Formula  Symmetry  Case  Theory  Remark  Substitution energy E_sub [eV]
Ge7S3Se2Te2  P1, no. 1  substitutional I on the Te site (I_Te) (site 2 of 2), 1 in 4  WC  doubtful: it includes the strain energy of another functional's geometry  0.50
PbCaBa  Pnma, no. 62  substitutional In on the Pb site (In_Pb), 1 in 8  r2SCAN meta-GGA  -  1.16
Al3AgTi2  R-3m, no. 166  substitutional Sn on the Al site (Sn_Al), 1 in 12  SevenNet-l3i5 (machine-learned potential)  -  0.88
Sr2SiS4  P21/m, no. 11  substitutional I on the S site (I_S) (site 2 of 3), 1 in 16  PET-OMat-S (machine-learned potential)  -  1.34
Si8Ge3Sn5  P1, no. 1  substitutional B on the Si site (B_Si) (site 5 of 8), 1 in 16  r2SCAN+rVV10+SOC  doubtful: it includes the strain energy of another functional's geometry  0.73
Zn2Hg2MgSe5  I-4m2, no. 119  substitutional Be on the Mg site (Be_Mg), 1 in 5  HSE06 hybrid DFT  -  1.13
AgCa2O6At  R3, no. 146  substitutional Cl on the At site (Cl_At), 1 in 4  HSE06 hybrid DFT  doubtful: it includes the strain energy of another functional's geometry  5.47
FeTa2B2  P4/mbm, no. 127  substitutional P on the B site (P_B), 1 in 12  SevenNet-l3i5 (machine-learned potential)  doubtful: it relaxed to a cell whose proportions differ from the given one's by over 8%  0.32